First-principles data

formula  symmetry  case  functional  work function [eV]
Pr2Pt2In  P4/mbm  (211) surface  r2SCAN  3.3
(001)-oriented Pd5MgTe surface  P4/mmm  -  r2SCAN  4.9
(210)-oriented AgTe2 surface  Pa-3  -  r2SCAN  5.0
(001)-oriented YSiH surface  Cmcm  -  r2SCAN  3.4
Hf3TaN2  Cmcm  (100) surface  r2SCAN  3.6
(11-20)-oriented MoAg2Cl6 surface  R-3  -  r2SCAN+rVV10  6.3
(111)-oriented ScBC surface  Cmcm  -  r2SCAN  3.6
Sc5OsZn4  P4/mmm  (110) surface  r2SCAN  4.0
(211)-oriented CsCl-type ZnRh surface  -  -  r2SCAN  4.6
(01-12)-oriented Fe3Zr surface  R-3m  -  r2SCAN  3.9
(111)-oriented Sn3In3La2 surface  Pmmm  -  r2SCAN  3.6
(010)-oriented In4NiSr surface  Cmcm  spin polarization neglected  r2SCAN  4.0
(110)-oriented FeV surface  Pm-3m  -  r2SCAN  4.6
(104)-oriented RuMoNb6 surface  I4/mmm  -  r2SCAN+rVV10  3.8
(001)-oriented ThGeSe surface  I4/mmm  -  r2SCAN  4.4
(0001)-oriented Sn3Hf5B surface  P63/mcm  -  r2SCAN  3.5
TiW2Re  F-43m  (110) surface  r2SCAN  4.7
Ba2CaGe2N2  P21/m  (110) surface  r2SCAN  1.9
(110)-oriented SnNb5 surface  Cmmm  -  r2SCAN  4.4
(201)-oriented Ni4ZrAs2 surface  P42/mnm  -  r2SCAN  4.5
(104)-oriented Zn4YCa3 surface  P4/mmm  -  r2SCAN  3.2
(100)-oriented Co2Sc5 surface  C2/c  spin polarization neglected  r2SCAN  2.8
(021)-oriented Ir2Mg3P2 surface  Cmcm  -  r2SCAN  3.3
(010)-oriented Ga5Ni3Dy2 surface  Ibam  -  r2SCAN  3.9
(100)-oriented Al2Au2Sr surface  P4/nmm  -  r2SCAN  3.8
Zr3GeSi  Cmmm  (130) surface  r2SCAN  3.2
(11-1)-oriented V5Te8 surface  C2/m  -  r2SCAN  5.1
(10-11)-oriented Zr5Si3N surface  P63/mcm  -  r2SCAN  3.2
(10-12)-oriented VAgS2 surface  P63/mmc  -  r2SCAN  5.0
Fe2Zn  I4/mmm  (110) surface  r2SCAN+rVV10  4.8
(11-20)-oriented Fe4VTi5 surface  R-3m  -  r2SCAN  4.6
(111)-oriented CuPd3Sc4 surface  P4/mmm  -  r2SCAN  3.5